## (100)-oriented Sc3ZrO surface (Cm)
PET-MAD, on structures that it relaxed and DFT didn't results
remark: on the Sc3Zr side of (100), with the saddle 0.47 eV below the gas
NH3 dissociation barrier starting from the gas-phase molecule, with energies and relaxed structures from a machine-learned interatomic potential: 0.00 eV

## (10-12)-oriented YMgNi2Sn2 surface (P-3m1)
PET-MAD, on structures that it relaxed and DFT didn't results
remark: on (10−12), nearest to Ni and Y
NH3 dissociation barrier starting from the gas-phase molecule, with energies and relaxed structures from a machine-learned interatomic potential: 0.18 eV
ΔE‡(NH3* dissociation, MLIP//MLIP): 1.22 eV
energy of the NH3 dissociation transition state, optimised and evaluated with a machine-learned interatomic potential: 0.18 eV

## Yb3Ge5 (P-62m), (10-10) surface
PET-MAD, on structures that it relaxed and DFT didn't results
remark: on the Ge side of (10−10), next to Ge and Yb
NH3 dissociation barrier starting from the gas-phase molecule, with energies and relaxed structures from a machine-learned interatomic potential: 0.82 eV
ΔE‡(NH3* dissociation, MLIP//MLIP): 1.65 eV
energy of the NH3 dissociation transition state, optimised and evaluated with a machine-learned interatomic potential: 0.817 eV
co-adsorption energy of neighbouring NH3 fragments from a machine-learning interatomic potential at its own optimised geometries: -0.09 eV